HSE06 predicts that Cu2Ga2TeSe3 (space group C2) has a calculated VBM–CBM gap of 1.30 eV.

an optimally tuned hybrid gives SiN2 (space group Pa-3) a calculated VBM–CBM gap of 7.28 eV.